Calculated properties

1. As2SSc3 [Immm], at 15 GPa: HSE06 hybrid DFT lowest zone-center optical phonon frequency (negative if imaginary) 116.5 cm⁻¹
2. Al3AsP2 [Imm2], biaxial ε∥ = +0.5%, (100) plane: PET-MAD-S 1.6+D3(BJ) (machine-learned potential) strain energy 0.517 meV atom⁻¹, mean biaxial stress (tension positive) 0.802 GPa
3. CHf2Mg [R-3m]: DFT (PBEsol) c-axis Drude plasma frequency 2.501 eV, directionally averaged resistivity–mean free path product 19.03 10⁻¹⁶ Ω m², resistivity–mean free path product in the basal plane 15.68 10⁻¹⁶ Ω m², (ρλ)_c 33.25 10⁻¹⁶ Ω m², structural energy difference relative to the P63/mmc form -21.10 meV atom⁻¹, Poisson's ratio νH in the Hill approximation 0.318
4. Ag3Rh4Ti [P4/mmm]: DFT (PBEsol) lowest zone-center optical phonon frequency (negative if imaginary) 97.73 cm⁻¹
5. GaNbO4 [F-43m]: r2SCAN meta-GGA low-frequency dielectric constant 4
6. AuCuLiPSe4 [I-4], +1.5% uniaxial strain parallel to [001]: r2SCAN meta-GGA strain energy 0.447 meV atom⁻¹, uniaxial tensile stress (negative in compression) 0.442 GPa
7. AlNiZr [P63/mmc]: PET-OMat-S (machine-learned potential) formation energy per atom -0.6 eV per atom
8. ordered BaSe0.5Te0.5 [R-3m]: HSE06 hybrid DFT calculated bandgap energy 2.3 eV
9. Mn3Mo2Nb3Ta3W [Imm2]: MACE-MPA-0 (machine-learned potential) volume per atom 16 Å³ per atom
10. H4Li2Mg [I4/mmm]: r2SCAN meta-GGA crystallographic density Dx 0.966 g/cm3, mean NN distance 1.821 Å, cell parameter a 3.684 Å, c 10.69 Å, Li-site bond length averaged over the 9 nearest neighbours 2.458 Å
11. C2Nb3P [P63/mmc]: PET-MAD-S 1.6 (machine-learned potential) (remark: without LO-TO splitting) highest optical phonon frequency at Γ 551 cm⁻¹
12. Cs2GaO4Sc [P2/m]: r2SCAN+D3(BJ) calculated bandgap energy 2.6 eV
13. F6RbTa [Fm-3m], -1% uniaxial strain parallel to [001]: r2SCAN+D3(BJ)-ATM calculated bandgap energy 7.3 eV
14. NbNi3Si4 [R3]: MACE-MPA-0 (machine-learned potential) bulk modulus K 165 GPa
15. ordered Hf0.25Zr0.75Ag2 [Immm]: PET-OMAD-S (machine-learned potential) volume per atom 18 Å³ per atom
16. AsClTe [P63mc], [1-100] axis strained by +2.4%, remaining dimensions unchanged: PET-MAD-S 1.6+D3(BJ) (machine-learned potential) strain energy 3.027 meV atom⁻¹, uniaxial tensile stress (negative in compression) 1.504 GPa